Experimentally, undoped Si3N4 (amorphous) has a band gap of 5.0 eV (stoichiometric). Within HSE06@PBE, C at the N position (C_N) (site 2 of 2) in β-Si3N4 in P6_3/m (sublattice concentration 1/16) is found to have a theoretical largest spacing between adjacent energy levels near the Fermi level of 2.428 eV, a theoretical E_gap (HOMO-LUMO) of 1.716 eV, a net μ_spin per cell of 1 Bohr magnetons and a largest single-site spin moment (m_max) of 0.228 Bohr magnetons.